DFT results

compound, space group, method, result
VCrBO4, Pnma, r²SCAN, largest atomic moment 2.41 μB; magnetisation 0.00 T; lead of parallel spins over the best other order -99 meV per magnetic atom
Gd2Rb3O5, Pm, r²SCAN, largest atomic moment 6.86 μB; magnetisation 0.00 T; lead of parallel spins over the best other order -4 meV per magnetic atom
Mn3Cl5F, P-1, r²SCAN+U+rVV10, largest atomic moment 4.42 μB; magnetisation 0.64 T; lead of parallel spins over the best other order -11 meV per magnetic atom
CrKCl3, Pnma, r²SCAN+rVV10, largest atomic moment 3.52 μB; magnetisation 0.40 T; size of the spin polarisation at Fermi level 100 %; lead of parallel spins over the best other order 33 meV per magnetic atom